Calculated properties

r2SCAN predicts that a Zn atom (neighbours O at 1.89, 1.94, 1.96 and 2.07 Å; nearest metal In at 3.05 Å; 4.71 Å from the defect) at an O vacancy (charge +1; the missing O was bonded to 2 In and 1 Ga; nearest metals Ga at 1.8 Å, In at 2.1 Å, Zn at 3.3 Å, In at 3.5 Å and In at 3.7 Å) in low-density a-InGaZnO4 (ρ = 4.75 g/cm³) (remark: a learned potential made the glass; this form is never the stable one in HSE06) has a net s spin on the atom (in its PAW sphere) of 0.003 electrons, a net p spin on the atom (in its PAW sphere) of 0.002 electrons and a net d spin on the atom (in its PAW sphere) of 0.002 electrons.